DFT results

Task: estimate the scalar-relativistic Hartree-Fock result for an isolated system of one neutral helium atom and one neutral cesium atom (most stable electronic state found, E = 0 for the dissociated atoms) (remark: not checked against measurements).
Answer: energy relative to the separated atoms at R = 0.1 Å 7348.7 eV, energy relative to the separated atoms at R = 0.125 Å 5096.6 eV, energy relative to the separated atoms at R = 0.15 Å 3741.3 eV, energy relative to the separated atoms at R = 0.2 Å 2236.5 eV, energy relative to the separated atoms at R = 0.25 Å 1433.2 eV and energy relative to the separated atoms at R = 0.3 Å 959.9 eV